Computed values

Cu (Fm-3m, #225), substitutional-interstitial Al-H pair (Al on the Cu site), 108-site supercell by RPBE on rescaled r2SCAN geometries (remark: not checked against measurements) → binding energy (of the most stable configuration found, positive if they attract) 0.006 eV
one iridium atom on an unsupported 1T-phase HfSe2 monolayer with one selenium vacancy on the upper side by HSE06+rVV10 on r2SCAN+rVV10 geometries (remark: the same calculation in r2SCAN+rVV10 missed its lab check) → binding energy (at its deepest site, against the free atom, positive if bound) 6.90 eV, energy relative to an adatom on the pristine sheet (at its deepest site) -2.12 eV
one indium atom on an unsupported 1T-phase HfSe2 monolayer with one selenium vacancy on the upper side by HSE06+rVV10 on r2SCAN+rVV10 geometries (remark: the same calculation in r2SCAN+rVV10 missed its lab check) → binding energy (at its deepest site, against the free atom, positive if bound) 2.36 eV, energy relative to the free atom (at the transition state for passing through) 0.64 eV, energy relative to an adatom on the pristine sheet (at its deepest site) -0.17 eV, energy relative to an adatom on the pristine sheet (at the transition state for passing through) 2.83 eV
one Mg atom on free-standing monolayer h-BN with a six-atom hole (one ring) by rev-vdW-DF2 on r2SCAN+rVV10 geometries (remark: the same calculation in r2SCAN+rVV10 missed its lab check) → binding energy (at its deepest site, against the free atom, positive if bound) 3.51 eV, energy relative to an adatom on the pristine sheet (at its deepest site) -3.36 eV
one In atom on free-standing monolayer 1T-ZrS2 with one S vacancy in the upper face by RPBE on r2SCAN+rVV10 geometries (remark: the same calculation in r2SCAN+rVV10 missed its lab check; a site away from the opening is lower) → binding energy (at its deepest site, against the free atom, positive if bound) 1.68 eV, energy relative to an adatom on the pristine sheet (at its deepest site) 0.32 eV
single Cs atom on freestanding 1H-TaS2 monolayer with an S divacancy formed by removing the top and bottom S atoms of one column by r2SCAN+rVV10 on rev-vdW-DF2 geometries (remark: this method missed its lab check; noisy, as this method makes the sheet falsely magnetic) → binding energy (at its deepest site, against the free atom, positive if bound) 3.71 eV, energy relative to the free atom (at the transition state for passing through) 1.55 eV, energy relative to an adatom on the pristine sheet (at its deepest site) 0.00 eV, energy relative to an adatom on the pristine sheet (at the transition state for passing through) 5.27 eV
one Re atom on free-standing graphene with a six-atom hole (one ring) whose 6 rim atoms are replaced by O by HSE06+rVV10 on r2SCAN+rVV10 geometries (remark: the same calculation in r2SCAN+rVV10 missed its lab check; a second code binds it more weakly; a lower state that displaces an atom of the sheet isn't counted) → binding energy (at its deepest site, against the free atom, positive if bound) 1.82 eV
one Al atom on suspended single-layer 1H-MoTe2 containing one Mo vacancy by rev-vdW-DF2 on r2SCAN+rVV10 geometries (remark: the same calculation in r2SCAN+rVV10 missed its lab check) → binding energy (at its deepest site, against the free atom, positive if bound) 4.93 eV, energy relative to an adatom on the pristine sheet (at its deepest site) -3.60 eV
one Na adatom on freestanding monolayer h-BN with a ring vacancy of six atoms whose 6 edge atoms each bear one H by RPBE on r2SCAN+rVV10 geometries (remark: the same calculation in r2SCAN+rVV10 missed its lab check) → binding energy (at its deepest site, against the free atom, positive if bound) -0.01 eV, energy relative to the free atom (at the transition state for passing through) 1.12 eV, energy relative to an adatom on the pristine sheet (at its deepest site) -0.01 eV, energy relative to an adatom on the pristine sheet (at the transition state for passing through) 1.10 eV
single Pb atom on free-standing graphene with a six-atom vacancy (one ring removed) whose 6 edge atoms are substituted by N by rev-vdW-DF2 on r2SCAN+rVV10 geometries (remark: the same calculation in r2SCAN+rVV10 missed its lab check) → binding energy (at its deepest site, against the free atom, positive if bound) 4.85 eV, energy relative to an adatom on the pristine sheet (at its deepest site) -4.38 eV
Al (Fm-3m), Ti-O pair (Ti on Al's site and interstitial O), 108-site supercell by PBEsol on rescaled r2SCAN geometries (remark: not checked against measurements; takes r2SCAN's k-mesh correction, which is too large for this functional; the interaction reaches far, so further shells and periodic images may matter) → binding energy (of the most stable configuration found, positive if they attract) 0.108 eV
one Na atom on suspended single-layer 1H-WSe2 with two adjacent Se2 double vacancies, each an empty column by rev-vdW-DF2 on r2SCAN+rVV10 geometries (remark: the same calculation in r2SCAN+rVV10 missed its lab check) → binding energy (at its deepest site, against the free atom, positive if bound) 1.99 eV, energy relative to the free atom (at the transition state for passing through) -0.41 eV, energy relative to an adatom on the pristine sheet (at its deepest site) -1.47 eV, energy relative to an adatom on the pristine sheet (at the transition state for passing through) 0.11 eV
single Mg atom on free-standing monolayer 1H-WSe2 with a V_WSe3 vacancy complex (one W and three neighbouring Se, cut from the upper face) by rev-vdW-DF2 on r2SCAN+rVV10 geometries (remark: the same calculation in r2SCAN+rVV10 missed its lab check) → binding energy (at its deepest site, against the free atom, positive if bound) 2.26 eV, energy relative to the free atom (at the transition state for passing through) -1.86 eV, energy relative to an adatom on the pristine sheet (at its deepest site) -2.01 eV, energy relative to an adatom on the pristine sheet (at the transition state for passing through) -1.61 eV
Ir (Fm-3m, #225), substitutional-interstitial Al-C pair (Al on the Ir site), 108-site supercell, 4.33 Å apart, sharing 1 host neighbour, C beside 6 Ir by RPBE on rescaled r2SCAN geometries (remark: not checked against measurements; the interaction reaches far, so further shells and periodic images may matter) → binding energy (positive if they attract) 0.066 eV
one Bi atom on free-standing monolayer 1H-WS2 with one S vacancy in the upper face by HSE06+rVV10 on r2SCAN+rVV10 geometries (remark: the same calculation in r2SCAN+rVV10 missed its lab check) → binding energy (at its deepest site, against the free atom, positive if bound) 3.12 eV, energy relative to the free atom (at the transition state for passing through) 6.21 eV, energy relative to an adatom on the pristine sheet (at its deepest site) -2.80 eV, energy relative to an adatom on the pristine sheet (at the transition state for passing through) 6.53 eV
Bi on free-standing graphene with a 21.8° tilt GB (5-7 defects) by rev-vdW-DF2 on r2SCAN+rVV10 geometries (remark: the same calculation in r2SCAN+rVV10 missed its lab check) → binding energy (at its deepest site, against the free atom, positive if bound) 0.20 eV, energy relative to the free atom (at the transition state for passing through) 9.39 eV, energy relative to an adatom on the pristine sheet (at its deepest site) -0.02 eV, energy relative to an adatom on the pristine sheet (at the transition state for passing through) 9.58 eV